## a bilayer of GaSe-type GaInS2 (S-In-Ga-S from the bottom) on SnSe2 in AbC BccB stacking, sites lettered from the bottom, anions in capitals, strained to a common lattice
rev-vdW-DF2 results
remark: not checked against measurements; sensitive to the choice of valence shells
energy relative to AbC AbbA stacking: 6.10 meV per unit cell
van der Waals gap (distance between facing atomic planes): 3.059 Å

## a bilayer of GaSe-type Ga2SSe (S-Ga-Ga-Se from the bottom) on PtSe2 in AbC BccB stacking, sites lettered from the bottom, anions in capitals, strained to a common lattice
HSE06-D3(BJ) on r2SCAN+rVV10 geometries results
remark: not checked against measurements; sensitive to the layer spacing, which this method didn't relax
energy relative to AbC AbbA stacking: 13.33 meV per unit cell

## bilayer of GaSe-type GaInSe2 (Se-In-Ga-Se from the bottom) on ZrSe2 with its upper layer shifted 5/12 of the cell's long diagonal from AbC CaaC stacking, sites lettered from the bottom, anions in capitals, strained to a common lattice, AbC AbbA is at 1/3
r2SCAN+rVV10 results
remark: not checked against measurements
energy relative to AbC AbbA stacking: 10.11 meV per unit cell
van der Waals gap (distance between facing atomic planes): 3.193 Å
electrostatic potential step Δφ across the slab (vacuum above minus below): 335.1 mV

## parallel bilayer of GaSe-type AlSe on HfSe2 with its upper layer shifted 1/6 of the cell's long diagonal from AbC CaaC stacking, sites lettered from the bottom, anions in capitals, strained to a common lattice, AbC AbbA is at 1/3
r2SCAN+rVV10 results
remark: not checked against measurements
energy relative to AbC AbbA stacking: 44.48 meV per unit cell
van der Waals gap (distance between facing atomic planes): 3.578 Å
electrostatic potential step Δφ across the slab (vacuum above minus below): 101.8 mV